Computed values

hydroxylated α-cristobalite SiO2(101) with 4.9 single silanols per nm², reaction O-Sb(OEt)2* + Sb(SiMe3)3 → O-Sb(OEt)(Sb(SiMe3)2)* + SiMe3(OEt) (ligand swap with a co-reactant; following O-H* + Sb(OEt)3 → O-Sb(OEt)2* + EtOH; the grafted Sb is bonded to one O of the surface), in-plane supercell area 1.63 nm² by ωB97M-V//r2SCAN+rVV10 (remark: not checked against measurements) -> adsorption energy before reaction (negative if bound) -0.98 eV, reaction energy (from the separated reactants to the separated products) -0.78 eV, reaction energy (from the separated reactants to the separated products, at the best site found) -1.10 eV, reaction energy (from the separated reactants to the adsorbed products, before desorption) -0.52 eV
(110) surface of silicon with one H atop every top-layer Si atom, etch step (*Si)(*SiH)2SiI + I(g) → (*SiH)2SiI2 + *Si• (I• breaking the Si-Si back bond), 1.25 nm² slab cell by RPBE//r2SCAN+rVV10 (remark: not checked against measurements; without the halogen atom's spin-orbit coupling) -> adsorption energy before reaction (negative if bound) -0.26 eV, reaction energy (from the separated reactants to the product) 0.04 eV